Simulation summary

- NaAgLiSb (P63mc), -1% (0001) biaxial strain: HSE calculated band gap 0.32 eV